{"formula": "TiRuO4", "sg": "Cmmm", "xc": "r2SCAN, with a whole hole", "remark": "may be 1 to 2 eV off in a magnet with no gap", "O K-edge first-peak energy with a full core hole [eV]": 530.7, "O K-edge energy at the first inflection point (full core hole) [eV]": 529.3, "position of the oxygen K-edge absorption maximum in the full core-hole (FCH) approximation [eV]": 533.2}